Crystal & Symmetry & Case & Functional & Remark & Result & experiment \\
\hline
La2Pd3PtAgGa3 & Cm & - & HSE06 & - & calculated E_g 0.0 eV & - \\
NiPt2 & P-3m1, #164 & - & r²SCAN+SOC & - & net spin moment 0.6 μB per atom & - \\
molybdenum triboride & R-3m, #166 & - & r²SCAN & - & N(E) within ~0.2 eV of E_F 0.251 states/eV per atom & - \\
C2HfNi & P4/nmm, #129 & - & PET-OMat-S (machine-learned potential) & without LO-TO splitting & ω_max(Γ) 1125 cm^-1 & - \\
ilmenite-type zinc metatitanate & - & uniaxial strain ε = -1% along [0001] & DD-RSH-CAM & - & calculated E_g 6.0 eV & unstrained ZnTiO3 (R-3): band gap 3.06 eV \\
indium oxide & C2/m, #12 & at 15 GPa & SCAN+rVV10 & - & electron effective mass m* 0.18 m₀ & In2O3 (Ia-3) at ambient pressure: electron mass 0.3 m_e (density-of-states) \\
Co3CuNi4 & P4/mmm, #123 & - & OFR2 & - & N(E) within ~0.2 eV of E_F 0.828 states/eV per atom; spin polarisation in the vicinity of the Fermi level -61.75 %; largest local spin magnetic moment μ_spin 1.782 Bohr magnetons & - \\
FeCo8 & I4/mmm & - & r²SCAN & - & mean atomic volume 11 A^3/atom & - \\
Se3SnTeV & Pm, #6 & - & r²SCAN+D3(BJ) & - & net spin moment 0.2 μB per atom & - \\
Au3Cu2 & R-3m, #166 & using the Pd3Cu2 cell parameters & r²SCAN+SOC & - & calculated E_g 0.0 eV & - \\
beta-tungsten & - & uniaxial ε_[111] = +2%, ε_⊥ = 0 & LAK & doubtful: the k-mesh, or the interpolation on it, may be too coarse & N(E) within ~0.2 eV of E_F 0.294 states/eV per atom & - \\
BNi6Ti2 & Fm-3m, #225 & - & LDA & - & N(E) within ~0.2 eV of E_F 1.393 states/eV per atom & - \\
CrLiS2 & C2/m, #12 & at 6 GPa & PBEsol & - & largest Li–ligand distance in the first coordination shell 2.481 Å; ΔV/V -7.272 % & - \\
hafnium sesquioxide & C2/m, #12 & uniaxial ε_[010] = +1.5%, ε_⊥ = 0 & r²SCAN & - & N(E) within ~0.2 eV of E_F 0.342 states/eV per atom; ΔE vs. the undeformed cell 2.450 meV per atom; uniaxial stress (+ tensile, − compressive) 3.875 GPa & - \\
BrHSeZr & R3m, #160 & - & rev-vdW-DF2 & - & G_Hill 25.81 GPa; E_Hill 64.29 GPa; c11 151.0 GPa; c12 39.75 GPa; c13 9.08 GPa & - \\
ScMnPt4 & F-43m & - & rMS-RPBEl & - & mean atomic volume 17 A^3/atom & - \\